{"compound": "Y2Cu2Zn", "space_group": "Immm", "method": "DFT-PBEsol", "formation energy per atom [eV atom⁻¹]": -0.28}
{"compound": "ordered MgBiS2I0.5Br0.5", "space_group": "#8", "method": "DFT-PBEsol", "formation energy per atom [eV atom⁻¹]": -0.96}
{"compound": "CaThF6", "space_group": "Fm-3m", "method": "DFT-PBEsol", "formation energy per atom [eV atom⁻¹]": -4.00}
{"compound": "ordered Ca2Zn0.5Cd0.5As2", "space_group": "#8", "method": "rev-vdW-DF2", "remark": "doubtful: it includes the strain energy of another functional's geometry", "formation energy per atom [eV atom⁻¹]": -0.97}
{"compound": "BaLaNb2O6", "space_group": "#123", "method": "vdW-DF-cx", "remark": "doubtful: it includes the strain energy of another functional's geometry", "formation energy per atom [eV atom⁻¹]": -3.12}
{"compound": "YScV2O8", "space_group": "#82", "method": "DFT-r2SCAN", "formation energy per atom [eV atom⁻¹]": -3.19}
{"compound": "BaMgAg", "space_group": "#187", "method": "DFT (LDA)", "formation energy per atom [eV atom⁻¹]": -0.16}
{"compound": "Ta3Zr3CN2", "space_group": "#156", "method": "DFT-HSE06", "formation energy per atom [eV atom⁻¹]": -1.01}
{"compound": "KCP", "space_group": "#9", "method": "DFT (LDA)", "formation energy per atom [eV atom⁻¹]": 0.73}
{"compound": "Ta2V3Cr", "space_group": "#166", "method": "MS-PBEl", "formation energy per atom [eV atom⁻¹]": -0.12}
{"compound": "SrLaAg2Ge2", "space_group": "#164", "method": "SevenNet-l3i5 (machine-learned potential)", "formation energy per atom [eV atom⁻¹]": -0.56}
{"compound": "Ca2Mg2PAsI2", "space_group": "#10", "method": "DFT-HSE06", "formation energy per atom [eV atom⁻¹]": -1.23}
{"compound": "PtMn3B2", "space_group": "#42", "method": "r2SCAN-L", "remark": "doubtful: it includes the strain energy of another functional's geometry", "formation energy per atom [eV atom⁻¹]": -0.18}
{"compound": "Ba3Al3Ge2SbO14", "space_group": "#150", "method": "optB86b-vdW", "remark": "doubtful: it includes the strain energy of another functional's geometry", "formation energy per atom [eV atom⁻¹]": -2.74}
{"compound": "LiLaPtSn", "space_group": "#216", "method": "PET-OMAD-S (machine-learned potential)", "formation energy per atom [eV atom⁻¹]": -0.86}
{"compound": "Ta2W7", "space_group": "#164", "method": "optB88-vdW", "formation energy per atom [eV atom⁻¹]": -0.09}
{"compound": "Mo4AlSiN2", "space_group": "P-6m2", "method": "DFT (LDA)", "remark": "doubtful: it includes the strain energy of another functional's geometry", "formation energy per atom [eV atom⁻¹]": -0.49}
{"compound": "Al3BN2P2", "space_group": "P-4m2", "method": "DFT-HSE06", "formation energy per atom [eV atom⁻¹]": -0.81}
{"compound": "InGa2P2As", "space_group": "#8", "method": "DFT-PBEsol", "formation energy per atom [eV atom⁻¹]": -0.31}
{"compound": "Ca2Zn3", "space_group": "#164", "method": "rSCAN", "remark": "doubtful: it includes the strain energy of another functional's geometry", "formation energy per atom [eV atom⁻¹]": -0.19}
{"compound": "Ta2WN3", "space_group": "#38", "method": "DFT-r2SCAN", "formation energy per atom [eV atom⁻¹]": -0.94}
{"compound": "CsLiCdS2", "space_group": "#156", "method": "DFT-r2SCAN", "formation energy per atom [eV atom⁻¹]": -1.21}
{"compound": "RuPtGa2", "space_group": "#123", "method": "DFT-r2SCAN", "formation energy per atom [eV atom⁻¹]": -0.52}
{"compound": "SrGa6", "space_group": "#123", "method": "DFT-r2SCAN", "formation energy per atom [eV atom⁻¹]": -0.30}